At the ωB97M-V/SMD//B3LYP-D4 level, the seventh transition state in the aqueous cleavage of the Si-N bond of Si(NH2)2F-NHSiH3 (a cluster model of silicon nitride) by acetic acid (3 further explicit waters, etchant at 1 mol/L, associative path; at this point: Si-N breaks) shows a WBI(Si–N_leaving) of 0.12, a net atomic charge of the silicon centre from intrinsic atomic orbitals of 1.84 e and an intrinsic atomic orbital (IAO) charge of the departing nitrogen of -1.00 e.

According to ωB97M-V/SMD//B3LYP-D4, the first activated complex in the rupture of the Si–N linkage of Si(NHSiH3)2(OH)-NHSiH3 (cluster representing silicon nitride) by H2O with the participation of H3PO4 in the aqueous phase (3 further explicit waters, etchant at 1 mol/L, associative path; at this point: Si-O forms) has a WBI(Si–N_leaving) of 0.54, a net atomic charge of the silicon centre from intrinsic atomic orbitals of 1.76 e, an intrinsic atomic orbital (IAO) charge of the departing nitrogen of -0.95 e and a WBI of the forming Si–O bond of 0.24.

At the ωB97M-V/SMD//B3LYP-D4 level, the first activated complex in the rupture of the Si–N linkage of SiF3-N(SiH3)2 (cluster representing silicon nitride) by H2O with the participation of H2SO4 in the aqueous phase (3 further explicit waters, etchant at 1 mol/L, its parts already together, associative path; at this point: Si-O forms and H transfer) shows a WBI(Si–N_leaving) of 0.81, a net atomic charge of the silicon centre from intrinsic atomic orbitals of 2.01 e, an intrinsic atomic orbital (IAO) charge of the departing nitrogen of -1.35 e and a WBI of the forming Si–O bond of 0.19.

According to ωB97M-V/SMD//B3LYP-D4, the first transition state in the aqueous cleavage of the Si-N bond of Si(NH2)3-NHSi(OH)3 (a cluster model of silicon nitride) by acid hydrolysis with H3O⁺ (3 further explicit waters, etchant at 1 mol/L, associative path; at this point: Si-O forms) has a WBI(Si–N_leaving) of 0.79, a net atomic charge of the silicon centre from intrinsic atomic orbitals of 1.76 e, an intrinsic atomic orbital (IAO) charge of the departing nitrogen of -1.21 e and a WBI of the forming Si–O bond of 0.13.

At the ωB97M-V/SMD//B3LYP-D4 level, the fourth transition state in the aqueous cleavage of the Si-N bond of SiF3-N(SiH3)2 (a cluster model of silicon nitride) by water (helped by H3PO4) (3 further explicit waters, etchant at 1 mol/L, associative path; at this point: Si-N breaks) shows a WBI(Si–N_leaving) of 0.25, a net atomic charge of the silicon centre from intrinsic atomic orbitals of 2.03 e and an intrinsic atomic orbital (IAO) charge of the departing nitrogen of -1.12 e.

According to ωB97M-V/SMD//B3LYP-D4, the second transition state in the aqueous cleavage of the Si-N bond of Si(NHSiH3)3-NH2 (a cluster model of silicon nitride) by acid hydrolysis with H3O⁺ (3 further explicit waters, etchant at 1 mol/L, associative path; at this point: Si-N breaks and H transfer) has a WBI(Si–N_leaving) of 0.12, a net atomic charge of the silicon centre from intrinsic atomic orbitals of 1.76 e and an intrinsic atomic orbital (IAO) charge of the departing nitrogen of -0.84 e.

According to ωB97M-V/SMD//B3LYP-D4, the first intermediate in the aqueous cleavage of the Si-N bond of Si(NH2)3-NH2 (a cluster model of silicon nitride) by F⁻ (3 further explicit waters, etchant at 1 mol/L, associative path; at this point: adduct) has a WBI(Si–N_leaving) of 0.59, a net atomic charge of the silicon centre from intrinsic atomic orbitals of 1.75 e, an intrinsic atomic orbital (IAO) charge of the departing nitrogen of -1.01 e and a new-bond Si–F Wiberg index of 0.41.

At the ωB97M-V/SMD//B3LYP-D4 level, the first intermediate in the aqueous cleavage of the Si-N bond of Si(NH2)-NH at a corner of the cage Si4(NH)6, whose other corners bear H (a cluster model of silicon nitride) by HF2⁻ (3 further explicit waters, etchant at 1 mol/L, associative path; at this point: adduct) shows a WBI(Si–N_leaving) of 0.73, a net atomic charge of the silicon centre from intrinsic atomic orbitals of 1.76 e, an intrinsic atomic orbital (IAO) charge of the departing nitrogen of -1.20 e and a new-bond Si–F Wiberg index of 0.49.